DFT results

rhombohedral Bi2SbTe (space group R-3m), (10-14) surface plane by r2SCAN+rVV10 -> E_vac − E_F 4.26 eV
rock-salt LaO (space group Fm-3m), (100) surface by r2SCAN -> E_vac − E_F 2.47 eV
tetragonal Mg4AuGaSi (space group P4/mmm), (101) surface plane by r2SCAN -> E_vac − E_F 3.58 eV
hexagonal Ba3O (space group P63/mcm), (10-10) surface plane by r2SCAN+rVV10 -> E_vac − E_F 2.75 eV
tetragonal Fe3Cu2Au3 (space group P4/mmm), (104) surface plane by r2SCAN -> E_vac − E_F 4.77 eV
orthorhombic YGe3 (space group Cmcm), (130) surface plane by r2SCAN+rVV10 -> E_vac − E_F 4.07 eV
Fe2MnSi (space group Fm-3m), (331) surface by r2SCAN -> E_vac − E_F 4.24 eV
hR24-WB3, (10-14) surface plane by r2SCAN -> E_vac − E_F 4.92 eV
tetragonal KNbO2F (space group P4/mmm), (112) surface plane by r2SCAN -> E_vac − E_F 3.72 eV
RuAl3 (space group I4/mmm), (116) surface by r2SCAN -> E_vac − E_F 4.38 eV
cubic ZrCuZn2 (space group Fm-3m), (110) surface plane by r2SCAN -> E_vac − E_F 4.19 eV
orthorhombic Sr14Ge11N6 (space group Pmmn), (001) surface plane, another termination by r2SCAN+rVV10 -> E_vac − E_F 3.02 eV
CuIn4N4 (space group P-6m2), (0001) surface by r2SCAN -> E_vac − E_F 3.60 eV
ReB2-type RuB2, (10-10) surface plane by r2SCAN+rVV10 -> E_vac − E_F 5.06 eV
trigonal SrCaIn4Sb2As2 (space group P-3m1), (01-11) surface plane by r2SCAN+rVV10 -> E_vac − E_F 4.01 eV
trigonal Sc4Zr2Tc3Al3 (space group P-3m1), (11-20) surface plane by r2SCAN -> E_vac − E_F 3.93 eV
trigonal LiRh3Ge6 (space group P-3m1), (10-12) surface plane by r2SCAN -> E_vac − E_F 4.10 eV
Ta4C3P (space group P63/mmc), (10-12) surface by r2SCAN+rVV10 -> E_vac − E_F 3.87 eV
rhombohedral CoNi3P8 (space group R-3), (0001) surface plane, non-spin-polarized by r2SCAN -> E_vac − E_F 5.13 eV
tetragonal Cu4Zn3As2 (space group I4/mmm), (001) surface plane by r2SCAN+D4 -> E_vac − E_F 4.64 eV
rhombohedral V3ON (space group R-3), (10-14) surface plane by r2SCAN -> E_vac − E_F 3.52 eV
HfTi2N3 (space group Immm), (105) surface by r2SCAN -> E_vac − E_F 2.59 eV
tetragonal W2IrAl2 (space group I4/mmm), (001) surface plane by r2SCAN -> E_vac − E_F 4.34 eV
orthorhombic TaPt2 (space group Cmcm), (100) surface plane by r2SCAN -> E_vac − E_F 5.40 eV